hybrid DFT (HSE06) predicts that Mg on the Al site adjacent to Si on the Al site in wurtzite aluminum nitride (charge +1, spin 1/2, about C1 symmetry, nucleus: Al with 4 N at 1.86 to 1.91 Å, 1.91 Å from the atom with the most spin) (remark: the isotropic part lacks core polarization) has a ²⁷Al principal hyperfine constant Aii (smallest in magnitude) of -24.2 MHz, an intermediate-magnitude principal component of A(²⁷Al) of -26.8 MHz and a ²⁷Al principal hyperfine constant Aii (largest in magnitude) of -27.7 MHz.